Simulation summary

Calculations on a W-for-Mg substitution (W_Mg) in ordered Mg₀.₇₅Cd₀.₂₅Te in P-43m (chemically ordered alloy) with HSE06 yield a highest stable charge of 2 e and a lowest stable charge of -1 e.
Calculations on an isolated Mg adatom on Zn(0001) with r2SCAN+rVV10 yield a distance to the nearest Zn atom (at the easiest hop's saddle) of 2.81 Å, a height above the clean surface's outermost atom (at the easiest hop's saddle) of 2.53 Å, a Bader charge (at the easiest hop's saddle) of 0.57 e and a magnitude of its Hirshfeld spin moment (at the easiest hop's saddle) of 0.00 μB.
With PBEsol on HSE06 geometries, we obtain for an O vacancy with added 2 H (charge 0; 0.6 Å into the amorphous HfO2 from the interface; nearest its centre are H at 0.8 Å, H at 1.1 Å and Hf at 1.9 Å) in a stack of bilayer of a-HfO₂ on top of a-SiO₂ (remark: atoms' shifts narrowly missed their lab check; one small model of the interface; includes a wider rearrangement of the stack) an initial-state Hf 4f binding-energy shift caused by the defect (one atom 1.9 Å from the defect's centre) of 0.28 eV, an initial-state Si 2p binding-energy shift caused by the defect (one atom 2.2 Å from the defect's centre) of 0.24 eV, an initial-state O 1s binding-energy shift caused by the defect (one atom 2.7 Å from the defect's centre) of 0.26 eV, an initial-state O 1s binding-energy shift caused by the defect (one atom 2.9 Å from the defect's centre, the lower in value of 2 sorts there) of -0.05 eV, an initial-state O 1s binding-energy shift caused by the defect (one atom 2.9 Å from the defect's centre, the higher in value of 2 sorts there) of 0.25 eV and an initial-state Hf 4f binding-energy shift caused by the defect (one atom 2.9 Å from the defect's centre) of -0.11 eV.
With HSE06, we obtain for a B–Ge defect pair (B_Si–Ge_Si) in α-quartz SiO₂ (μ_tot(q = -2) = 1 μB, μ_tot(q = -3) = 0 μB, q = -3 in a metastable atomic configuration) (remark: one charge is never the lowest (negative U); the pair isn't bound at some charges; an unsure charge correction; such energies were too low in their lab check) a vertical photoionization energy (electron release from charge -3) of 2.71 eV and a vertical emission energy if radiative (hole capture at charge -3) of 5.11 eV.
Calculations on the reaction Cu(hfac)(cod)* → Cu(cod)* + hfac* on Al-terminated θ-CuAl2(001) precovered with 21.9 Cu per nm² (1.83 nm² cell, cod: 1,5-cyclooctadiene, hfac: hexafluoroacetylacetonate) with RPBE//rev-vdW-DF2 (remark: the saddle has no imaginary mode on a rigid slab; the surface itself rearranges; counts from the reactant's rearranged layer; the layer is metastable; an earlier saddle may be higher) yield an energy of the transition state relative to the gas-phase reactant of 0.46 eV.
With RPBE//r2SCAN+rVV10, we obtain for the reaction H(surface) + HF(g) → F(surface) + H2(g) on diamond(100)-(2×1), with one H on each dimer atom, after replacing 15.8 H per nm² by F (lateral cell area of 1.01 nm²) (remark: r2SCAN+rVV10 missed its lab check on metals) a mean reaction energy (from zero up to this coverage) of 1.24 eV and a mean reaction energy (from 11.9 per nm² up to this coverage) of 1.64 eV.
With rev-vdW-DF2, we obtain for the surface reaction AlH(CH₃)₂* → Al(CH₃)₂* + H* over NiAl(110) (Al/Ni termination) at an acac coverage of 2.4 per nm² (1.64 nm² cell, acac: acetylacetonate) (remark: this method missed its lab check on clean surfaces' barriers; an adsorbed state may be short-lived) an activation barrier from the adsorbed reactant of 0.02 eV.
Calculations on the gas-phase reaction MoO2Br2 + Si(NH2)3 → MoOBr2 + Si(O)(NH2)3 (second reactant: a molecular model of a K centre, which is a threefold Si with an unpaired electron; surface modeled: silicon nitride) with PBE0-D3(BJ) on a saddle from the learned potential OrbMol-v2 (remark: not checked against measurements; DFT didn't confirm this saddle) yield a transition-state electronic energy relative to the separated reactants (doublet path, step 2 of 2) of 73.4 kJ/mol.
Calculations on a Ru-for-Al substitution (Ru_Al) in 2H-AlN (charge state -1, S = 1, approximately C_3v symmetry) with DD-PBE0 on HSE06 geometries (remark: the ground state is unsure) yield a net spin on all the Al atoms of 0.15 electrons, a net spin on all the N atoms of 0.39 electrons and a net spin on all the Ru atoms of 1.47 electrons.
With r2SCAN, we obtain for an H atom (of a hydroxyl; nearest O at 0.973 and 1.92 Å; its O has In at 2.10 Å (which has 6 O), In at 2.20 Å (5 O), In at 2.32 Å (6 O)) at interstitial H (charge +1; as a hydroxyl; nearest metals Zn at 2.3 Å, In at 2.5 Å, In at 2.5 Å, In at 2.7 Å and In at 2.8 Å) in non-crystalline In-Zn oxide of metal composition In:Zn = 1:3 (remark: such values missed their lab check, which had only other elements; a learned potential made the glass) a quadrupole coupling C_Q of ²H of 0.269 MHz and a field-gradient asymmetry η of 0.08.
With ωB97X-D3(BJ), we obtain for the transition state of the gas-phase protolysis WH2Cp2 + PH3 → WH2(PH2)Cp + CpH (step 2 of the 2-step path with 2S+1 = 1) a W-C distance (bond that the reaction breaks) of 2.20 Å, a W-C Mayer bond order (bond that the reaction breaks) of 1.78, a H-P distance (bond that the reaction breaks) of 2.40 Å, a H-P Mayer bond order (bond that the reaction breaks) of 0.07, a W-P distance (bond that the reaction forms) of 2.52 Å and a W-P Mayer bond order (bond that the reaction forms) of 1.02.
Calculations on Ga on Mg's site next to a vacancy of Mg in MgO in Fm-3m (charge +2, spin 3/2, about C2v symmetry, nucleus: Ga with 6 O at 1.97 to 2.10 Å, part of the defect, 3.58 Å from the atom with the most spin) with PBEsol on HSE06 geometries (remark: the isotropic part lacks core polarization) yield an isotropic ⁶⁹Ga hyperfine coupling a of -4.39 MHz and an axial ⁶⁹Ga hyperfine coupling b (A∥ = a + 2b) of 0.17 MHz.
With HSE06-D3(BJ)//r2SCAN+rVV10, we obtain for the reaction Pd(C2H5)2* → Pd vacancy + Pd(C2H5)2(g) at a top Pd atom (originally bonded to 4 Cl) on (110) face of alpha-PdCl₂ (lateral cell area of 1.55 nm²) (remark: not checked against measurements; a state may be metastable) a desorption energy of the etch product of 3.83 eV.
Calculations on H_i near the SiO₂/Si₀.₅Ge₀.₅(001) interface, Si₀.₅Ge₀.₅ coherently strained to Si (on the a-SiO₂ side, 5.4 Å from interface 1, bonds: 1 O at charge +1, 1 Si at charge -1) with HSE06 (remark: one site in one model; its depth differs with its charge; this method missed its lab check) yield a transition level above valence band of Si0.5Ge0.5 (+1/-1) of 0.44 eV, a transition level below conduction band of Si0.5Ge0.5 (+1/-1) of 0.30 eV, a transition level above valence band of amorphous SiO2 (+1/-1) of 4.75 eV and a transition level below conduction band of amorphous SiO2 (+1/-1) of 2.72 eV.
With collision-limit rate theory on r2SCAN-D4//ωB97X-D3(BJ), we obtain for the vapor-phase conversion of RhCl₃ to Rh(CH₃CH(CH₃)O)Cl₂ by protonolysis with CH₃CH(CH₃)OH (byproduct HCl) (remark: the same calculation in ωB97M-V missed its lab check on rates; no saddle was found, and the real rate may be far lower; a ground state's spin is unsure) a log10 of an upper bound on the rate constant in cm³ molecule⁻¹ s⁻¹ (100 °C, high-pressure limit) of -10.0, a log10 of an upper bound on the rate constant in cm³ molecule⁻¹ s⁻¹ (200 °C, high-pressure limit) of -10.2, a log10 of an upper bound on the rate constant in cm³ molecule⁻¹ s⁻¹ (300 °C, high-pressure limit) of -10.3 and a log10 of an upper bound on the rate constant in cm³ molecule⁻¹ s⁻¹ (400 °C, high-pressure limit) of -10.4.
With PBE0-D3(BJ)/SMD//B3LYP-D4 with 12 explicit outer waters, we obtain for the aqueous half-reaction [WO₂F₃(H₂O)]⁻ + H⁺ + e⁻ → [WOF₃(OH)(H₂O)]⁻ (remark: the method's mean absolute error on like measurements is 0.19 V) a standard reduction potential vs SHE of -0.42 V.
With r2SCAN+rVV10, we obtain for Cu_3 on Si(100)-(2×1) fully terminated by Cl at one Cl per dimer atom (lowest total energy among the structures sampled, no cluster-surface reaction) (remark: this method missed its lab check; an atom lies within the surface; includes the cost of raising sunken adatoms to the surface; rests on an intact structure that is metastable against reacting with the surface; the flat form isn't level) a binding energy per atom against isolated adatoms (positive if bound) of 0.42 eV and an energy to detach one atom as an isolated adatom of 0.73 eV.
Calculations on an In atom (bonded to 6 O; 3.92 Å from the defect) (the higher in shift of 2 such) at interstitial H (charge -1; as H on metal; nearest metals Zn at 1.7 Å, In at 1.9 Å, In at 2.2 Å, In at 2.8 Å and In at 3.2 Å) in amorphous In-Ga-Zn oxide (In:Ga:Zn = 3:1:2) with r2SCAN (remark: not checked against measurements; a learned potential made the glass; usually not the lowest form at this charge; without the cell's charged background, about 0.2 eV higher per unit of positive charge; with the core hole its sign may differ) yield an initial-state In 1s binding-energy shift (relative to its element's mean in the defect-free film) of 0.28 eV and an initial-state In 1s binding-energy shift (relative to the same atom without the defect) of 0.28 eV.
With r2SCAN+rVV10, we obtain for rutile-phase TiO₂ containing 1 In in place of Ti and 1 F in place of O per 16 formula units (most stable configuration found, cell and ions fully relaxed, Cm symmetry, ideal rutile axes (a ≤ b)) (remark: this method missed its lab check; functionals disagree on how polar it is; the cell is polar, so this may be a frozen ferroelectric's response; undoped rutile TiO2 comes out much too soft) a soft-mode frequency along a of 63 cm-1, a soft-mode frequency along b of 63 cm-1, a soft-mode frequency along c of 44 cm-1, a soft-mode share of the ionic permittivity along a of 0.15, a soft-mode share of the ionic permittivity along b of 0.15 and a soft-mode share of the ionic permittivity along c of 0.60.
Calculations on an O atom (bonded to 1 Si at 1.62 Å and 1 Sb at 1.98 Å with an angle of 135°; bonded to the added Sb; 1.7 Å into the amorphous SiO2 from the interface) at a Si dangling bond (backed by three O) with Sb in place of the Si (charge 0; 3.0 Å into the amorphous SiO2 from the interface) in a stack of Si(001)–SiO₂ interface with r2SCAN ΔSCF on HSE06 geometries (remark: atoms' shifts narrowly missed their lab check; one small model of the interface) yield a core-level O 1s binding-energy shift (relative to the same atom without the defect) of -0.87 eV.
With r2SCAN ΔSCF on HSE06 geometries, we obtain for an added Si atom (bonded to 3 C at 1.88 to 1.95 Å and 1 Si at 2.58 Å; 2.6 Å into the 4H-SiC from the interface) at Si on C's site (charge +2; 2.6 Å into the 4H-SiC from the interface) in a stack of SiO₂ on a 4H-SiC(11-20) substrate (remark: atoms' shifts narrowly missed their lab check; one small model of the interface; includes a wider rearrangement of the stack; atoms move off their sites; the frozen core made Si's shifts 12% too large in test molecules; not converged with the cell's size) a core-level Si 2p binding-energy shift (relative to the mean line inside the 4H-SiC without the defect) of 0.44 eV.
With r2SCAN, we obtain for an O atom (bonded to 2 Ga and 1 Zn at 1.88 to 1.96 Å) in amorphous phase of In-Ga-Zn-O with 2:1:3 cation stoichiometry (non-defective cell, melt-quench realization 3) (remark: such values missed their lab check; a learned potential made the glass) a quadrupole coupling C_Q of ¹⁷O of 5.02 MHz and a field-gradient asymmetry η of 0.32.
With r2SCAN, we obtain for an isolated 0.65 nm thick (110) slab of Ru₂Al₃ in I4/mmm (3-atomic-layer-thick film) a relaxed interlayer spacing (layers 1 and 2 from the top) of 2.159 Å and a relaxed interlayer spacing (layers 2 and 3 from the top) of 2.159 Å.
Calculations on an ordered monolayer of the carboxylic acid C13H23F3O2 (R-COOH → RCOO* + H*, R = 12,12,12-trifluorododecyl, H* on a surface anion) on bare monoclinic HfO2(001) with rev-vdW-DF2 (remark: not checked against measurements; the surface may rebuild to a lower form; a small difference, which magnifies errors; at one density or more, includes a rearrangement of the surface) yield a reaction energy per added molecule (on going from 2.53 to 3.79 per nm², negative if favourable) of -3.2 eV.
Calculations on gaseous SiF3(NEt2) (name: (diethylamino)trifluorosilane) with G0W0@ωB97X-D3(BJ)//ωB97X-D3(BJ) (remark: not checked against measurements) yield a binding energy of occupied level 24 (counted from the highest, with levels of like energy grouped) of 38.2 eV.
With r2SCAN-D4//ωB97X-D3(BJ), we obtain for the gas-phase ion-pair formation e⁻ + SiBr(NMe2)3 → SiBr(NMe2)2⁻ + NMe2⁺ (rearranged) + e⁻ (remark: not checked against measurements) a thermochemical threshold energy at 0 K of 8.17 eV.
With PBEsol, we obtain for antipolar orthorhombic (Pbca) ZrO₂ co-doped with 6.25 cat.% Ca and 6.25 cat.% Mo (stress-free, Zr₂₈Ca₂Mo₂O₆₄ SQS supercell, one configuration) (remark: not checked against measurements) a shortest edge of the pseudocubic cell of 5.028 Å, a middle edge of the pseudocubic cell of 5.082 Å and a longest edge of the pseudocubic cell of 5.243 Å.
With HSE06, we obtain for N-on-O substitutional defect near the amorphous Al₂O₃/amorphous InGaZnO₄ heterointerface (within a-Al₂O₃, 2.6 Å beyond interface 2, first shell of 2 Al) (remark: one site in one model; includes a wider rearrangement of the stack; not converged with the cell's size; an unsure charge correction; its depth differs with its charge; this method missed its lab check) an effective correlation energy U (charge +4) of 1.83 eV and an effective correlation energy U (charge +3) of -2.36 eV.
With rev-vdW-DF2, we obtain for Cl adatom on Al/Ru-terminated RuAl(110) (remark: this method missed its lab check) an adsorption energy (negative if bound) of -3.70 eV and a formation energy (against HCl(g) and H2(g)) of -1.42 eV.
Calculations on the band of the symmetric Ta-C stretch of CH bonded to two C and two Ta (the lower in wavenumber of 2 such; 2 modes per cell) at the reacting site after the step RuCp2 → Ru(C5H5)* + C5H5* on pristine Ta(110) slab (lateral cell size 1.2 nm²) with PBEsol (remark: the product may have lower forms) yield a mean length of the stretching bonds of 2.397 Å.
With rev-vdW-DF2, we obtain for the elementary step HCOOH* → HCO* + OH* on the Ir(111) surface precovered by acetylacetonate (1.9 per nm²) (1.61 nm² cell, acac: acetylacetonate) (remark: not checked against measurements) a reaction energy (each species adsorbed separately) of -0.07 eV.
With ωB97X-D3(BJ), we obtain for the gas-phase protolysis Ni(CH2CHCH2)Cp + PH3 → Ni(CH2CHCH2)(PH2) + CpH a Ni-C distance (reacting bond in the first reactant) of 2.08 Å, a Ni-C Mayer bond order (reacting bond in the first reactant) of 1.74, a Hirshfeld charge on the Ni in the first reactant of 0.10 e, a H-P distance (reacting bond in the second reactant) of 1.42 Å and a H-P Mayer bond order (reacting bond in the second reactant) of 0.98.